{"formula": "Σ9 (111)/(-1-15) asymmetric tilt CSL boundary about the [1-10] axis in fcc Ag", "xc": "DFT (PBEsol)", "remark": "the same calculation in r2SCAN missed its lab check; may depend on the cell's size", "grain boundary energy [J m⁻²]": 0.503}
{"formula": "amorphous InGaZnO4 (cooled at 270 K/ps)", "case": "O atom (bonded to 1 In, 1 Ga and 1 Zn; 3.14 Å from the defect) at an O vacancy (charge 0; the missing O was bonded to 1 In, 1 Ga and 1 Zn; nearest metals Ga at 1.6 Å, In at 2.4 Å, Zn at 2.5 Å, Zn at 2.8 Å and In at 3.0 Å)", "xc": "LAK on r²SCAN geometries", "remark": "such values missed their lab check; a learned potential made the glass; it may ionize in a larger cell", "¹⁷O C_Q [MHz]": 3.66}
{"formula": "ScAl2", "sg": "Fd-3m", "case": "aluminum-on-scandium-site plus scandium monovacancy pair", "xc": "RPBE", "remark": "the same calculation in r2SCAN missed its lab check on diffusion in compounds", "defect formation energy (effective), E_f^eff, for the on-stoichiometry crystal at 300 °C [eV]": 3.28}
{"formula": "Ir_2 cluster on the bare TiN(111) surface with Ti as the outermost layer", "case": "lowest form found, unreacted with the surface", "xc": "r²SCAN+rVV10", "remark": "this method missed its lab check; the slab's magnetism may be an artefact", "excess energy per atom relative to the bulk metal [eV]": -0.32, "mean adsorption energy per atom relative to free atoms (positive = exothermic) [eV]": 7.89}
{"formula": "dissociation of adsorbed MoO2Cl2 into adsorbed MoO2Cl and Cl on Mo/N-terminated β-Mo2N(001)", "xc": "rev-vdW-DF2", "remark": "this method missed its lab check; it probably has a faster way to split", "activation barrier relative to the adsorbed reactant [eV]": 0.37, "transition-state energy referenced to the vapour-phase reactant [eV]": -5.07}
{"formula": "MgBaSi", "sg": "P4/nmm", "case": "r2SCAN structure", "xc": "r²SCAN + Boltzmann transport with a constant mean free path", "remark": "not checked against measurements; its Fermi surface is small, so slight doping could change this greatly", "transverse orbital magnetoresistance Δρ/ρ at Bλ = 100 T nm (averaged over three axes) [%]": 3.0, "transverse orbital magnetoresistance Δρ/ρ at Bλ = 1000 T nm (averaged over three axes) [%]": 90, "three-axis-averaged longitudinal orbital magnetoresistance at Bλ = 100 T·nm [%]": 0.93, "three-axis-averaged longitudinal orbital magnetoresistance at Bλ = 1000 T·nm [%]": 7.9}
{"formula": "saddle-point configuration for an inward O hop at the (Al,Co)-terminated CoAl(110) surface", "case": "the most weakly bound atom of an adsorbed layer of 10.3 O atoms/nm² (7 per cell), with the others left on the surface, between its most stable site on the surface and that up to 2.15 Å deep", "xc": "rev-vdW-DF2", "remark": "magnetic, but relaxed without spin", "smaller of the two oxygen normal-mode frequencies transverse to the reaction path with the host immobilized [cm-1]": 547, "frequency ν of the stiffer of the two O vibrations perpendicular to the diffusion path, host held fixed [cm-1]": 762}
{"formula": "zinc-blende AlP", "sg": "F-43m", "case": "Sn on Al's site, charge +1, no free-carrier scattering, 1e20 defects/cm³", "xc": "HSE06 (partly with r²SCAN force constants) + T-matrix and Boltzmann transport", "remark": "the same calculation in r2SCAN missed its lab check on dopants that give free carriers; the defect's scattering is probably a little low", "lattice contribution to the thermal conductivity at 200 K [W/(m K)]": 63.8, "lattice contribution to the thermal conductivity at 400 K [W/(m K)]": 37.0, "lattice contribution to the thermal conductivity at 600 K [W/(m K)]": 26.3}
{"formula": "gaseous WHCl3", "xc": "ωB97M(2)//PBE0-D3(BJ)", "E_BS(M_S = 0) − E(S = 1) [kJ mol⁻¹]": 32.5}
{"formula": "fluorinated monoclinic HfO2(-111), with 18.3 F per nm²", "case": "etch step *HfF5 + HCl(g) → *HfF5-Cl + H (on 1 F) (HCl splitting its H-Cl bond), 1.31 nm² cell", "xc": "r²SCAN+rVV10", "remark": "not checked against measurements; the surface is metastable, as it has a lower form", "intrinsic barrier from the adsorbed state [eV]": 0.84, "energy of the TS referenced to the separated reactants [eV]": 0.48, "overall activation barrier (maximum energy increase from any state to a subsequent one) [eV]": 0.84}
{"formula": "HgCsBr3", "sg": "Pm-3m", "case": "r2SCAN structure", "xc": "DFT (PBEsol)", "remark": "without dispersion, so weakly bound layers or chains may lie too far apart", "G/A (ballistic) across (001) [×10¹⁵ S/m²]": 0.0774, "G/A (ballistic) across (110) [×10¹⁵ S/m²]": 0.0888, "G/A (ballistic) across (111) [×10¹⁵ S/m²]": 0.0907}
{"formula": "rhombohedral InGaZnO4 (R3m) with Nb substituting for 11.1% of the Zn (1.4×10²¹ dopants per cm³)", "case": "crystal with Ga and Zn in separate layers, periodic array of neutral dopants, at the undoped r2SCAN lattice, no spin-orbit coupling", "xc": "DFT (r2SCAN)", "remark": "not checked against measurements", "mean energy of the second-lowest majority-spin Nb d level in the conduction band (above the valence band edge) [eV]": 5.18, "bottom of the second-lowest majority-spin Nb d level in the conduction band (above the valence band edge) [eV]": 5.02, "top of the second-lowest majority-spin Nb d level in the conduction band (above the valence band edge) [eV]": 5.33, "filling of the second-lowest majority-spin Nb d level in the conduction band [%]": 0.0, "share on Nb of the second-lowest majority-spin Nb d level in the conduction band [%]": 47}